compound & system & method & remark & Gibbs free energy change for the reaction at 25 °C [kJ/mol] \\
\hline
the aqueous reaction HF + Sn(OH)3(NHSnF3) → SnF4 + Sn(OH)3(NH2) & undissociated molecules at 1 mol/L in pure water, no explicit solvent & PBE0-D3(BJ)/SMD//B3LYP-D4 & checked against only a few measurements; the continuum hydrates HF too weakly & -4.3 \\